rhombohedral ZnCdO2 [R3m], (10-10) in-plane biaxial strain of +1.5%; PET-MAD-S 1.6 (machine-learned potential); lowest zone-centre optic mode frequency (negative when imaginary): 60.93 cm⁻¹
cubic Ti2SrPbO6 [Fm-3m]; SevenNet-0 (machine-learned potential); lowest zone-centre optic mode frequency (negative when imaginary): -154.6 cm⁻¹
Al2SeS, atomically thin sheet, at the lattice parameters of Ga2SeS; PBEsol; lowest zone-centre optic mode frequency (negative when imaginary): 69.72 cm⁻¹
cubic PbKCl3; PBE; lowest zone-centre optic mode frequency (negative when imaginary): -61.34 cm⁻¹